{"formula": "MgGaAl14", "sg": "R-3m", "xc": "LDA", "remark": "doubtful: the cell and its end members may not have kept one structure", "formation energy referenced to the R-3m phases of MgAl7 and GaAl7 [meV atom⁻¹]": 0.457}